intermetallic Sc2Ni [Pnma, No. 62] / r2SCAN / enthalpy of formation: -0.34 eV per atom
C32H30N6O6V2 [P-1] / r2SCAN+rVV10 / electron DOS mass mde: 5.3 mₑ / effective density of states at the conduction band edge at 300 K: 3e+20 per cm³ / energy separation to the next conduction band: 0.04 eV / effective mass of a hole (m*h): 36 mₑ / density of states effective mass of holes: 12 mₑ / valence band effective density of states Nv at 300 K: 1.1e+21 per cm³
Ba2PaO4 (barium protactinium oxide) [Pbam, No. 55] / HSE06 / size of the largest magnetic moment inside any protactinium atomic sphere: 0.13 μB
ZrAgKTeSeS [P21/m, No. 11] / r2SCAN+rVV10 / volume per atom: 26.0 A^3/atom
Mg30CrVO32 (magnesium chromium vanadium oxide) [P4/mmm, No. 123] / r2SCAN+U / mh (∥ ab): 26 mₑ
intermetallic Hf4MnCu [P4/mmm, No. 123] / r2SCAN / electron population outside the atomic regions per formula unit: 0.31
intermetallic Pd4CuAl [Cmmm, No. 65] / r2SCAN / unscreened Drude plasma energy: 5.92 eV / minimum unscreened plasma energy over polarizations: 5.31 eV / LSPR quality factor −ε′/ε″ (λ = 633 nm): 0.58 / solar absorptance of an opaque sample: 34 % / daylight transmission at 10 nm thickness: 30 % / hyperbolic spectral bandwidth Δ(ħω): 0.00 eV
Cs3NpPu3Te8 (cesium neptunium plutonium telluride) [R-3m, No. 166] / r2SCAN+rVV10 / 5f-projected electron count per Pu site in the occupied bands: 5.3 / occupied Pu 5f band center relative to the valence band maximum: -0.76 eV / 5s-projected electron count per Te site in the occupied bands: 1.7 / occupied Te 5s band center relative to the valence band maximum: -10.39 eV / 5p-projected electron count per Te site in the occupied bands: 4.5 / occupied Te 5p band center relative to the valence band maximum: -1.89 eV
Cs2NpB2O7 [C2/c] / r2SCAN / μ_Np: 0.85 μB
C6H12O4·H2O [C2, No. 5] / r2SCAN+rVV10 / electron effective mass m* along a direction tilted 20° from the reciprocal axis a*: 1.3 mₑ / electron mass parallel to the b-axis: 4.5 mₑ / electron effective mass at 20° from the c axis: 6.5 mₑ
Pm3TmS6 [R-3] / r2SCAN+rVV10 / enthalpy of formation: -2.38 eV per atom
Y2RhTe (yttrium rhodium telluride) [R3m, No. 160] / r2SCAN+rVV10 / 4d-projected electron count per Y site in the occupied bands: 1.9 / occupied Y 4d band centre relative to EF: -2.48 eV / 4d-projected electron count per Rh site in the occupied bands: 8.5 / occupied Rh 4d band centre relative to EF: -2.29 eV / 5s-projected electron count per Te site in the occupied bands: 1.7 / occupied Te 5s band centre relative to EF: -11.72 eV